HSE06 run on monoclinic Ba3Ge2O7 (space group C2) finished: formation energy per atom = -2.43 eV per atom
r²SCAN+rVV10 run on monoclinic HgAu2O2 (space group C2/c) finished: theoretical band gap Eg = 0.00 eV